DFT results

According to r2SCAN meta-GGA, tetragonal strontium calcium ruthenium oxide SrCaRuO4 [I4mm] has a partial DOS of Sr 4d states at EF per eV and Sr atom of 0.029, a partial DOS of Ca 3d states at EF per eV and Ca atom of 0.030, a partial DOS of Ru 4d states at EF per eV and Ru atom of 1.06 and a partial DOS of O 2p states at EF per eV and O atom of 0.12.

According to r2SCAN meta-GGA, orthorhombic magnesium iridium oxide MgIrO4 [Pnc2] has a partial DOS of Ir 5d states at EF per eV and Ir atom of 0.24 and a partial DOS of O 2p states at EF per eV and O atom of 0.095.

At the r2SCAN meta-GGA level, monoclinic barium aluminum germanide Ba3Al2Ge4 [C2/m] shows a partial DOS of Ba 5d states at EF per eV and Ba atom of 0.032, a partial DOS of Al 3p states at EF per eV and Al atom of 0.005, a partial DOS of Ge 4s states at EF per eV and Ge atom of 0.002 and a partial DOS of Ge 4p states at EF per eV and Ge atom of 0.030.

According to r2SCAN meta-GGA, monoclinic hafnium iron phosphide Hf2FeP [P2_1/m] has a partial DOS of Hf 5d states at EF per eV and Hf atom of 0.43, a partial DOS of Fe 3d states at EF per eV and Fe atom of 0.48 and a partial DOS of P 3p states at EF per eV and P atom of 0.074.

At the r2SCAN meta-GGA level, Y5Os4Ge10 [P4/mbm] shows a partial DOS of Y 4d states at EF per eV and Y atom of 0.42, a partial DOS of Os 5d states at EF per eV and Os atom of 0.97, a partial DOS of Ge 4s states at EF per eV and Ge atom of 0.039 and a partial DOS of Ge 4p states at EF per eV and Ge atom of 0.32.

At the r2SCAN meta-GGA level, orthorhombic tantalum sulfide Ta2S [Pbcm] shows a partial DOS of Ta 5d states at EF per eV and Ta atom of 0.41 and a partial DOS of S 3p states at EF per eV and S atom of 0.068.

According to r2SCAN+rVV10, tetragonal lanthanum tin bismuth telluride La4SnBi2Te [I-4m2] has a partial DOS of Te 5s states at EF per eV and Te atom of 0.00 and a partial DOS of Te 5p states at EF per eV and Te atom of 0.015.

According to r2SCAN meta-GGA, LaScPt2Zn2 [P-3m1] has a partial DOS of La 5d states at EF per eV and La atom of 1.15, a partial DOS of La 4f states at EF per eV and La atom of 0.16, a partial DOS of Sc 3d states at EF per eV and Sc atom of 1.51, a partial DOS of Pt 5d states at EF per eV and Pt atom of 0.20 and a partial DOS of Zn 3d states at EF per eV and Zn atom of 0.010.

According to r2SCAN+rVV10, monoclinic AuGe2S2 [C2/m] has a partial DOS of Au 5d states at EF per eV and Au atom of 0.16, a partial DOS of Ge 4s states at EF per eV and Ge atom of 0.12, a partial DOS of Ge 4p states at EF per eV and Ge atom of 0.22 and a partial DOS of S 3p states at EF per eV and S atom of 0.21.

At the r2SCAN+rVV10 level, monoclinic lanthanum gallium phosphide LaGaP [C2/m] shows a partial DOS of La 5d states at EF per eV and La atom of 0.30, a partial DOS of La 4f states at EF per eV and La atom of 0.062, a partial DOS of Ga 4s states at EF per eV and Ga atom of 0.055, a partial DOS of Ga 4p states at EF per eV and Ga atom of 0.27 and a partial DOS of P 3p states at EF per eV and P atom of 0.065.

At the r2SCAN meta-GGA level, orthorhombic intermetallic MgPd6Ga [Cmmm] shows a partial DOS of Pd 4d states at EF per eV and Pd atom of 0.56, a partial DOS of Ga 4s states at EF per eV and Ga atom of 0.17 and a partial DOS of Ga 4p states at EF per eV and Ga atom of 0.21.

At the r2SCAN meta-GGA level, CaC2-type LuC2 [I4/mmm] shows a partial DOS of Lu 5d states at EF per eV and Lu atom of 0.33, a partial DOS of Lu 4f states at EF per eV and Lu atom of 0.005 and a partial DOS of C 2p states at EF per eV and C atom of 0.15.